Calculated properties

Ga₃PAs₂ (space group P3m1) by GFN1-xTB (tight binding) => volume per atom 23.5 Å3/atom
ZrSiGe (space group F222) by r²SCAN => calculated bandgap energy 0.00 eV
Au₅Ag₆In₃ (space group P3m1), -2.25% biaxial strain in the (0001) plane by GGA-PBEsol => a-axis lattice constant 2.923 Å, c 33.30 Å, mass density 13.32 g/cc, avg. NN distance r_NN 2.878 Å, shortest Ag–neighbor distance in the first coordination shell 2.847 Å, distance from Ag to its farthest first-shell neighbor 2.996 Å
Ga₂NP (space group Pm), -2% biaxial strain in the (100) plane by GGA-PBEsol => volume per atom 15.1 Å3/atom
YCu3Te3 (space group R-3) by GGA-PBE (remark: doubtful: it includes the strain energy of another functional's geometry) => heat of formation -0.48 eV per atom
VReTe₄ (space group P-6m2), at 0.5 GPa by GGA-PBEsol => magnetic moment 0.16 Bohr magnetons per atom
ZrTiO₄ (space group Cm), -1.2% biaxial strain in the (010) plane by PET-MAD-S 1.6 (machine-learned potential) => volume per atom 13.2 Å3/atom
FeCoNi₂ (space group Pmm2), -2.4% biaxial strain in the (100) plane by MACE-MPA-0 (machine-learned potential) => volume per atom 11.0 Å3/atom
Al₈P₃As₅ (space group Amm2) by LDA => volume per atom 21.4 Å3/atom
PbCdTe₂ (space group C2/m) by GGA-PBE (remark: without LO-TO splitting) => highest Γ-point phonon frequency 118 cm-1
NiAs-type CrSb, +1% uniaxial strain along [11-20] by WC => density of states within about 0.2 eV of the Fermi energy 0.574 states/eV per atom, average Fermi velocity 4.562 10⁵ m/s, spin polarization around the Fermi energy 31.26 %, maximum spin magnetic moment on a single atom 2.833 Bohr magnetons [lab value: unstrained CrSb (hexagonal, P63/mmc): ordered moment 2.7 μB (for Cr, neutron diffraction)]
Na₂Te (space group P6₃/mmc) by LDA => calculated minimum direct band gap 0.977 eV
MnVNP (space group Cc), +0.8% biaxial strain in the (001) plane by MACE-MPA-0 (machine-learned potential) => strain energy 0.747 meV atom⁻¹, average of the two in-plane principal stresses (tension taken as positive) 1.344 GPa
Pb₂HfRuO₆ (space group P4/mmm), at 9 GPa by HSE06 (remark: doubtful: the cells may be in different spin or electronic states, so their differences needn't come from the stated change) => maximum spin magnetic moment on a single atom 1.115 Bohr magnetons
AlVSe₄ (space group I-4) by GGA-PBEsol (remark: doubtful: the gap is so narrow that the bands may be inverted) => electron band mass 0.70 m_0
CuAu-ordered GaAlN₂ by r²SCAN => calculated minimum direct band gap 3.360 eV